Simulation summary

ordered Sn₀.₅Ge₂.₅N₄ (R-3m), -2.4% biaxial strain in the (11-20) plane by r2SCAN → strain along the (11-20) plane normal 1.246 %
Mo1 N2 Zr1 (P-3m1), +1.5% biaxial strain in the (11-20) plane by PBEsol → strain along the (11-20) plane normal -1.077 %
rhombohedral GeTe, +1.6% biaxial strain in the (11-20) plane by PBEsol → strain along the (11-20) plane normal -0.712 %
wurtzite InN, -0.75% biaxial strain in the (11-20) plane by PBEsol → strain along the (11-20) plane normal 0.706 %